formula & symmetry & case & theory & remark & result \\
\hline
ZnNaRbO$_2$ & I4mm & - & DFT (PBEsol) & without LO-TO splitting & top optical phonon 765 cm-1 \\
CsRb3Cl8 & Cm & - & PET-OMAD-S (machine-learned potential) & - & energy of formation -1.4 eV/atom \\
Cd5S2Te3 & Imm2 & - & DFT (PBEsol) & - & energy of formation -0.5 eV/atom \\
PtIr & P4/nmm & lattice fixed to that of FePt & PBEsol+SOC & - & density of states within about 0.2 eV of the Fermi level 1.029 states/eV per atom \\
CoWZrSi$_2$ & I$\bar{4}$m2 & (110)-plane biaxial strain: -3% & HSE06 hybrid DFT & doubtful & volume 15 Å³/atom \\
GaPd$_2$Zr & Fm$\bar{3}$m & - & HSE06 hybrid DFT & - & density of states within about 0.2 eV of the Fermi level 0.529 states/eV per atom; mean Fermi velocity 4.746 10⁵ m/s \\
MgTi5Al2 & Cmmm & - & PBEsol+DMFT & - & largest lasting moment of a d shell in the paramagnet 0.328 μB; largest instantaneous moment of a d shell 1.705 μB; mass enhancement of the quasiparticles 1.329 \\
AuNaCs$_3$I$_2$Cl & Pm & - & AK13 & - & mean electronic relative permittivity 2.443; long-wavelength refractive index (mean over directions) 1.563 \\
wolframite indium orthotantalate & P2/c & -1% [010] uniaxial strain & HISS & - & computed band gap 6.2 eV \\
Mo3W & Pm-3n & - & BLYP & - & density of states within about 0.2 eV of the Fermi level 0.567 states/eV per atom \\
K$_2$SbO$_3$F & I4mm & - & DFT (PBEsol) & - & hole mass (harmonic mean over directions) 1.296 m_e; shear modulus (Hill average) 38.06 GPa; Young's modulus (Hill average) 96.63 GPa; elastic constant C11 181.3 GPa; elastic constant C12 37.24 GPa \\
LiRh2Mg & Fm-3m & - & DFT (PBEsol) & - & volume 13 Å³/atom \\
NbGa & Cmcm & -0.5% biaxial strain in the (010) plane & DFT (PBEsol) & without LO-TO splitting & top optical phonon 309 cm-1 \\
BaSrCuSb2 & Cmc21 & - & DFT (PBEsol) & - & elastic Debye temperature 181.2 K \\
Al$_2$Sc$_2$GaN$_5$ & C2 & - & r2SCAN meta-GGA & - & mean electron mass 1.23 m_e \\
Zn$_7$Se$_6$Te & Imm2 & - & r2SCAN+D3(BJ)-ATM & - & volume 23 Å³/atom \\
Ti$_2$CaO$_5$ & C2 & - & r2SCAN0 & - & computed smallest direct gap 5.490 eV \\
Ag$_3$Au$_2$ & R$\bar{3}$m & lattice fixed to that of Ni$_2$Ag$_3$ & rVV10 & - & density of states within about 0.2 eV of the Fermi level 0.247 states/eV per atom \\
ScPbIO6 & P312 & - & DFT (PBEsol) & - & hole mass (harmonic mean over directions) 0.640 m_e; shear modulus (Hill average) 37.30 GPa; Young's modulus (Hill average) 98.60 GPa; elastic constant C11 187.6 GPa; elastic constant C12 106.3 GPa \\
NiLaSc$_2$ & P4mm & - & HSE06 hybrid DFT & - & density of states within about 0.2 eV of the Fermi level 1.031 states/eV per atom; mean Fermi velocity 2.329 10⁵ m/s \\
AlGa$_4$In$_2$N$_7$ & Imm2 & - & PET-OMAD-S+D3(BJ) (machine-learned potential) & - & energy of formation -0.6 eV/atom \\
1T-tantalum(IV) telluride & P$\bar{3}$m1 & - & rVV10 & - & density of states within about 0.2 eV of the Fermi level 0.654 states/eV per atom; mean Fermi velocity 4.711 10⁵ m/s \\
GaCd$_2$CuSe$_4$ & I$\bar{4}$ & (110)-plane biaxial strain: -2.4% & r2SCAN meta-GGA & - & volume 24 Å³/atom \\
ordered In$_{0.5}$Al$_{0.5}$GaPBi & No. 38 & - & GAM & - & density of states within about 0.4 eV of the Fermi level 0.156 states/eV per atom; energy of mixing from InGa3P2Bi2 and InAl3P2Bi2 in the Amm2 structure 3.014 meV/atom \\